Calculated properties

Calculations on the second transition state in the aqueous cleavage of the Ga-O bond of GaF2(H2O)-OGa(OH)2(H2O) (a cluster model of Ga2O3) by HF with H3O⁺ (3 further explicit waters, etchant at 1 mol/L, its parts already together, a path on which the metal first binds the new group; at this point: H transfer) with B3LYP-D4/C-PCM yield a Ga–O_LG distance (LG: leaving group) of 2.099 Å and an absolute value of the imaginary frequency of 502 cm⁻¹.